DFT results

chalcopyrite CdSiSb$_2$, (110) surface plane, 4.5 Å film by WC => valence band maximum below the vacuum level 4.91 eV
Ta$_4$Pt [#87], Pd substituting for Pt (PdPt), 1 in 5 by DFT-HSE06 => substitutional energy 1.00 eV
Cs$_3$MgH$_5$ [#140], Sb substituting for Mg (SbMg), 1 in 4 by DFT-PBEsol => total magnetization of the cell 1.001 μB, largest atomic spin magnetic moment 0.155 μB
ScTa$_2$Ru [#71] by DFT-PBEsol => aggregate shear-wave velocity V$_S$ 2.591 km/s, Debye characteristic temperature from elastic data 335.2 K
SrIrBN [#129], (100) surface plane, 5.6 Å film by DFT-HSE06 => E$_{vac}$ − E$_F$ 3.65 eV
Mn$_2$Ga [#139] by DFT (LDA) => D(E) averaged from about 0.4 eV below to about 0.4 eV above E$_F$ 0.967 states/eV per atom
BaMnRuP$_2$ [#119] by SevenNet-l3i5 (machine-learned potential) => wavenumber of the lowest-lying optical phonon at the Brillouin zone centre (negative if imaginary) 77.30 cm⁻¹
Cd2Zn2SeTe3 [P3m1], Bi substituting for Te (site 2 of 3), 1 in 12 by DFT-HSE06 => computed largest energy gap near the Fermi level 0.255 eV, computed electronic gap between occupied and empty levels 0.000 eV